Calculated properties

r²SCAN+D3(BJ) predicts that TaZrSTe₃ (P3m1) (biaxial ε∥ = -3%, (0001) plane) has an a-axis lattice constant of 3.621 Å, a unit-cell edge length c of 13.50 Å, a calculated density of 7.440 g cm⁻³, a mean nearest-neighbour (NN) spacing of 2.723 Å, a smallest first-neighbour distance of tellurium of 2.801 Å and a longest Te bond length in the first coordination shell of 2.854 Å. DFT (LDA) predicts that GaMo₄GeC₂ (P6̄m2) has an electronic density of states near the Fermi level (within about 0.2 eV) of 0.531 states/eV per atom.